[r²SCAN+rVV10] P4/nmm ZrSiSe(001) on Ibam V6Si5(010): interface separation energy = 1.06 J/m^2, shortest interatomic distance across the interface = 2.46 Å, ΔΦ (film relative to the substrate) = 0.654 eV
[r²SCAN+rVV10] film of Sn(100) on RhSi(100), coincidence cell 3: interface separation energy = 1.66 J/m^2, shortest interatomic distance across the interface = 2.65 Å, ΔΦ (film relative to the substrate) = -0.455 eV
[r2SCAN] NbC on Ga2AsSb(001): interface energy per unit area = 1.05 J/m^2
[r²SCAN+rVV10] film of Ba2ZrS4(001) on cubic C(100): interface separation energy = 0.793 J/m^2, shortest interatomic distance across the interface = 1.84 Å, interface dipole potential = -2.21 eV
[r²SCAN+rVV10 with HSE06 band edges] PtCoO2(0001) deposited on In2Ge2O7(010) (remark: this method failed a lab check: a barrier's change between two metals on one substrate): Schottky barrier Φn = 0.495 eV, Schottky barrier Φp = 3.38 eV
[r²SCAN+rVV10] Fm-3m Ca(110) on P31c Si3N4(10-10): shortest interatomic distance across the interface = 2.27 Å, interface dipole potential = -0.527 eV
[r²SCAN+rVV10] film of WC(10-11) on Ru4Si3(001): interface separation energy = 4.64 J/m^2, shortest interatomic distance across the interface = 2.02 Å, ΔΦ (film relative to the substrate) = -0.381 eV
[r2SCAN] CuNi6Ti in P4/mmm: first-step magnesium uptake by weight of starting material = 7.9 %
[HSE06 with r²SCAN's spin-orbit shift] GeI2/ZrS3 bilayer: computed energy gap of the bottom layer = 2.01 eV, computed energy gap of the top layer = 2.66 eV
[r²SCAN+rVV10] Cu(111)/HfO2(−111) (baddeleyite type) (remark: this method failed a lab check: a work of adhesion's change between two substrates): work of interfacial separation per unit area = 1.03 J/m^2, effective work of adhesion min(W_sep, 2γ_metal) = 1.03 J/m^2, contact angle (CA) = 116 degrees
[DD-r²SCANH with spin-orbit coupling] Cu2GaBSe4 in I-4: computed E_gap = 2.00 eV
[r²SCAN+rVV10 with HSE06 band edges] Pnna SnWO4(010) on Pbcm CaNb2O4(010): hole barrier from the film into the substrate = -1.79 eV, electron barrier from the substrate into the film = -2.11 eV
[r²SCAN+rVV10 with HSE06 band edges] Fm-3m CdF2(110) on I41/a BaAu2O4(112): hole barrier from the film into the substrate = -3.15 eV, electron barrier from the substrate into the film = -0.929 eV
[r²SCAN+rVV10] film of Si(110) on KNdTe2(10-14): interface separation energy = 0.679 J/m^2, shortest interatomic distance across the interface = 2.58 Å, interface dipole potential = 0.977 eV
[r²SCAN+rVV10] film of CdAs2(110) on Ta2O5(100): interface separation energy = 0.517 J/m^2, shortest interatomic distance across the interface = 2.33 Å, interface dipole potential = 0.103 eV
[r²SCAN+rVV10 with HSE06 band edges] K2SiF6(111)/LaInO3(110) heterojunction, coincidence cell 2: hole barrier from the film into the substrate = -4.05 eV, electron barrier from the substrate into the film = 1.80 eV